Calculated properties

formula, space group, functional, result, measured
PtCuAl4 intermetallic, P4/mmm, PBE, elastic constant C33 159.5 GPa; elastic constant C44 45.31 GPa; Poisson's ratio (Hill) 0.327; isotropic aggregate V_P 5.247 km s⁻¹; isotropic aggregate V_S 2.663 km s⁻¹; Θ_D (elastic) 346.0 K, -
ordered Ba0.5Ca0.5Ga2P2, P-3m1, PBE, elastic constant C33 118.1 GPa; elastic constant C44 42.52 GPa, -
β-ditantalum nitride, -, PBEsol, elastic constant C33 500.2 GPa; elastic constant C44 175.0 GPa; Poisson's ratio (Hill) 0.280; isotropic aggregate V_P 5.686 km s⁻¹; isotropic aggregate V_S 3.144 km s⁻¹; Θ_D (elastic) 442.5 K, Ta2N (phase not stated): Debye temperature 231 K
Pt3CuAl4 intermetallic, R3, PBEsol, elastic constant C33 269.7 GPa; elastic constant C44 63.71 GPa; Poisson's ratio (Hill) 0.340, -
TaSiC2, P3m1, PBEsol, elastic constant C33 413.0 GPa; elastic constant C44 54.42 GPa; Poisson's ratio (Hill) 0.314; isotropic aggregate V_P 6.504 km s⁻¹; isotropic aggregate V_S 3.389 km s⁻¹; Θ_D (elastic) 491.2 K, -
ordered In0.8Ga0.2Te, R-3m, PW91, elastic constant C33 56.47 GPa; elastic constant C44 18.01 GPa, -
ScAlO3, R3c, PBE, elastic constant C33 245.3 GPa; elastic constant C44 96.07 GPa; maximum zone-centre phonon frequency ω_max of the modelled cell 679.6 cm^-1; Poisson's ratio (Hill) 0.267; isotropic aggregate V_P 8.830 km s⁻¹; isotropic aggregate V_S 4.982 km s⁻¹, "ScAlO3 (Pnma): transverse speed of sound 4.86 km/s (polycrystal, bulk density 4.15 g/cm3); ScAlO3 (perovskite, Pnma): longitudinal speed of sound 10.08 km/s (isotropic aggregate value)"
BiSbSe2S, R3m, PBE+D3(BJ), elastic constant C33 43.40 GPa; elastic constant C44 27.62 GPa; maximum zone-centre phonon frequency ω_max of the modelled cell 240.2 cm^-1; energy relative to the composition-weighted average of BiSbS3 and BiSbSe3 in their R3m forms 15.09 meV per atom, -